step MoI4* + H* → MoI3* + HI* on Si-terminated Mo3Si(110) at a pre-existing H coverage of 14.8 per nm², 1.35 nm² of surface per periodic cell by harmonic transition-state theory on RPBE//rev-vdW-DF2 (remark: the layer rearranges into a higher form than its reference, and a lower one may exist; an adsorbed state may be short-lived; the barrier may be far too high, as the path may not begin at the reactant's lowest pose; only an estimate, as no saddle converged; may be too fast, as any rise to the separated fragments isn't counted) -> log10 of the forward rate constant in s⁻¹ (200 °C, per site at unit coverages) -8.6, log10 of the forward rate constant in s⁻¹ (300 °C, per site at unit coverages) -4.6, log10 of the forward rate constant in s⁻¹ (400 °C, per site at unit coverages) -1.8
reaction MoH2Cp2* → MoH2(cyclo[CCHCHCHCH])(Cp)* + H* on Si-terminated tetragonal MoSi2(112) precovered with 6.1 Cl per nm², 1.65 nm² of surface per periodic cell by harmonic transition-state theory on rev-vdW-DF2 (remark: this method missed its lab check on clean surfaces' barriers; the surface itself rearranges; includes a transfer of charge that depends on the cell, and is probably overstated; the layer rearranges into a higher form than its reference, and a lower one may exist; the search may have missed a lower arrangement of the layer; may include a further rebuilding of the surface; may be too fast, as any rise to the separated fragments isn't counted) -> log10 of the forward rate constant in s⁻¹ (200 °C) -5.5, log10 of the forward rate constant in s⁻¹ (300 °C) -2.4, log10 of the forward rate constant in s⁻¹ (400 °C) -0.2
surface reaction SiHCl3* → SiCl3* + H* on the (110) face of CsCl-type RuSi with mixed Ru–Si termination and 6.2 preadsorbed CO per nm², 0.97 nm² of surface per periodic cell by harmonic transition-state theory on r2SCAN+rVV10//rev-vdW-DF2 (remark: the same calculation in rev-vdW-DF2 missed its lab check on clean surfaces' barriers; DFT didn't follow the whole path; may be too fast, as any rise to the separated fragments isn't counted) -> log10 of the forward rate constant in s⁻¹ (200 °C) 9.0, log10 of the forward rate constant in s⁻¹ (300 °C) 9.4, log10 of the forward rate constant in s⁻¹ (400 °C) 9.8, log10 of the reaction probability per collision from the gas (300 °C, if the layer doesn't block it) -1.2
decomposition of surface-bound SiH2I2 to surface-bound SiH2I and I on Si-terminated PtSi(011) (b < a < c) bearing an Si precoverage of 15.8 per nm², 1.58 nm² of surface per periodic cell by harmonic transition-state theory on r2SCAN+rVV10//rev-vdW-DF2 (remark: the same calculation in rev-vdW-DF2 missed its lab check on clean surfaces' barriers; the search may have missed a lower arrangement of the layer) -> log10 of the forward rate constant in s⁻¹ (200 °C) 9.7, log10 of the forward rate constant in s⁻¹ (300 °C) 10.1, log10 of the forward rate constant in s⁻¹ (400 °C) 10.4, log10 of the reaction probability per collision from the gas (300 °C) -1.6
reaction Al(C2H5)3* → Al(C2H5)2* + C2H5* on Al-terminated γ-TiAl(110) precovered with 6.6 C2H5 per nm², 1.37 nm² of surface per periodic cell by harmonic transition-state theory on optB88-vdW//rev-vdW-DF2 (remark: the same calculation in rev-vdW-DF2 missed its lab check on clean surfaces' barriers; the surface itself rearranges; an adsorbed state may be short-lived; the barrier may be too high, as the path starts above the reactants' lowest state; the saddle has no imaginary mode on a rigid slab; the layer rearranges into a higher form than its reference, and a lower one may exist; may include a further rebuilding of the surface; may be too fast, as any rise to the separated fragments isn't counted) -> log10 of the forward rate constant in s⁻¹ (200 °C) -27.4, log10 of the forward rate constant in s⁻¹ (300 °C) -21.1, log10 of the forward rate constant in s⁻¹ (400 °C) -16.6
reaction Rh(EtCp)(cod)* → Rh(EtCp)* + cod* on Rh(211) precovered with 11.2 H per nm², 1.78 nm² cell, cod: 1,5-cyclooctadiene by harmonic transition-state theory on r2SCAN+rVV10//rev-vdW-DF2 (remark: the same calculation in rev-vdW-DF2 missed its lab check on clean surfaces' barriers; an adsorbate's ring lies on the surface, and has nearly left its metal; the barrier may be too high, as the path starts above the reactants' lowest state; a lower path, on which other bonds change too, may exist; DFT didn't follow the whole path; the slab's lower magnetic state isn't used; may be too fast, as any rise to the separated fragments isn't counted) -> log10 of the forward rate constant in s⁻¹ (200 °C) -2.4, log10 of the forward rate constant in s⁻¹ (300 °C) 0.3, log10 of the forward rate constant in s⁻¹ (400 °C) 2.2
elementary step Al(CH3)2Cl* ⟶ Al(CH3)Cl* + CH3* on Al3Ta(110) (Al termination) precovered with 3.6 N(CH3)2/nm², 1.4 nm² of surface per periodic cell by harmonic transition-state theory on optB88-vdW//rev-vdW-DF2 (remark: the same calculation in rev-vdW-DF2 missed its lab check on clean surfaces' barriers; the layer rearranges into a higher form than its reference, and a lower one may exist; may be too fast, as any rise to the separated fragments isn't counted) -> log10 of the forward rate constant in s⁻¹ (200 °C) 7.9, log10 of the forward rate constant in s⁻¹ (300 °C) 8.8, log10 of the forward rate constant in s⁻¹ (400 °C) 9.5, log10 of the reaction probability per collision from the gas (300 °C, if the layer doesn't block it) -5.0
reaction Sc(N(CH3)2)3* → Sc(N(CH3)2)2* + N(CH3)2* on Al/Sc-terminated Al3Sc(111) precovered with 3.4 CH3CH(CH2)CH3 per nm², 2.03 nm² of surface per periodic cell by harmonic transition-state theory on RPBE//rev-vdW-DF2 (remark: the saddle has no imaginary mode on a rigid slab; may be too fast, as any rise to the separated fragments isn't counted; the reactant is unbound in this method, so this means little) -> log10 of the forward rate constant in s⁻¹ (200 °C) -35.2, log10 of the forward rate constant in s⁻¹ (300 °C) -27.5, log10 of the forward rate constant in s⁻¹ (400 °C) -22.1
reaction Co(acac)3* → Co(CH3C(O)CHC(CH2)O)(acac)2* + H* on Co/Si-terminated CoSi(100) precovered with 3.8 I per nm², 1.56 nm² cell, acac: acetylacetonate by harmonic transition-state theory on optB88-vdW//rev-vdW-DF2 (remark: the same calculation in rev-vdW-DF2 missed its lab check on clean surfaces' barriers; the search may have missed a lower arrangement of the layer; may be too fast, as any rise to the separated fragments isn't counted) -> log10 of the forward rate constant in s⁻¹ (200 °C) 0.5, log10 of the forward rate constant in s⁻¹ (300 °C) 2.8, log10 of the forward rate constant in s⁻¹ (400 °C) 4.4
the reaction ScBr* + H* → Sc* + HBr* on Sc/Si-terminated ScSi(010) (axes c < a < b) by harmonic transition-state theory on RPBE//rev-vdW-DF2 (remark: the path's real top is probably higher; a lower minimum lies just before the saddle; only an estimate, as no saddle converged) -> log10 of the forward rate constant in s⁻¹ (200 °C, per site at unit coverages) -19.7, log10 of the forward rate constant in s⁻¹ (300 °C, per site at unit coverages) -13.8, log10 of the forward rate constant in s⁻¹ (400 °C, per site at unit coverages) -9.7
dissociation of adsorbed SiCl2F2 into adsorbed SiClF2 and adsorbed Cl on the Si-terminated (021) surface of ZrSi2 (c < a < b setting) by harmonic transition-state theory on optB88-vdW//rev-vdW-DF2 (remark: the same calculation in rev-vdW-DF2 missed its lab check on barriers; DFT didn't follow the whole path) -> log10 of the forward rate constant in s⁻¹ (200 °C) 8.7, log10 of the forward rate constant in s⁻¹ (300 °C) 9.3, log10 of the forward rate constant in s⁻¹ (400 °C) 9.7, log10 of the backward rate constant in s⁻¹ (300 °C, per site at unit coverages) -3.0, log10 of the reaction probability per collision from the gas (300 °C) -3.7
iodine loss from adsorbed SiCl2I2 (SiCl2I2* → SiCl2I* + I*) on the Ni/Si-terminated NiSi(010) slab with bulk axes b < a < c by harmonic transition-state theory on RPBE//rev-vdW-DF2 (remark: the reactant is unbound in this method, so this means little) -> log10 of the forward rate constant in s⁻¹ (200 °C) 10.4, log10 of the forward rate constant in s⁻¹ (300 °C) 10.8, log10 of the forward rate constant in s⁻¹ (400 °C) 11.1
reaction Al(C2H5)(acac)* → Al(acac)* + C2H5* on Al-terminated NiAl(100), acac: acetylacetonate by harmonic transition-state theory on r2SCAN+rVV10//rev-vdW-DF2 (remark: the same calculation in rev-vdW-DF2 missed its lab check on barriers; the barrier may be far too high, as the top wasn't joined to the reactant; no saddle, as the path falls straight to the products) -> log10 of the forward rate constant in s⁻¹ (200 °C) 0.0, log10 of the forward rate constant in s⁻¹ (300 °C) 2.3, log10 of the forward rate constant in s⁻¹ (400 °C) 3.9, log10 of the backward rate constant in s⁻¹ (300 °C, per site at unit coverages) 6.9
the reaction Al(N(CH3)2)2(Cp)* → Al(N(CH3)2)2* + (Cp)* on Al-terminated RuAl(100) by harmonic transition-state theory on rev-vdW-DF2 (remark: this method missed its lab check on barriers; an adsorbate's ring lies on the surface, and has nearly left its metal) -> log10 of the forward rate constant in s⁻¹ (200 °C) 9.7, log10 of the forward rate constant in s⁻¹ (300 °C) 10.5, log10 of the forward rate constant in s⁻¹ (400 °C) 11.1
surface step NH3* + I* → NH2* + HI* on an Mo(110) slab carrying 6.2 preadsorbed I atoms per nm², 1.12 nm² of surface per periodic cell by harmonic transition-state theory on rev-vdW-DF2 (remark: this method missed its lab check on clean surfaces' barriers; the barrier may be too high, as the path starts above the reactants' lowest state) -> log10 of the forward rate constant in s⁻¹ (200 °C, per site at unit coverages) -5.5, log10 of the forward rate constant in s⁻¹ (300 °C, per site at unit coverages) -2.3, log10 of the forward rate constant in s⁻¹ (400 °C, per site at unit coverages) 0.0, log10 of the backward rate constant in s⁻¹ (300 °C, per site at unit coverages) 10.1
Si2Cl6(ad) → 2 SiCl3(ad) on Si-terminated NiSi2(111), precovered with 15.6 Si per nm², 1.15 nm² of surface per periodic cell by harmonic transition-state theory on optB88-vdW//rev-vdW-DF2 (remark: the same calculation in rev-vdW-DF2 missed its lab check on clean surfaces' barriers; a lower path, on which other bonds change too, may exist; only an estimate, as no saddle converged; may be too fast, as any rise to the separated fragments isn't counted; further bonds break past the saddle) -> log10 of the forward rate constant in s⁻¹ (200 °C) -7.2, log10 of the forward rate constant in s⁻¹ (300 °C) -3.4, log10 of the forward rate constant in s⁻¹ (400 °C) -0.6, log10 of the reaction probability per collision from the gas (300 °C) -15.5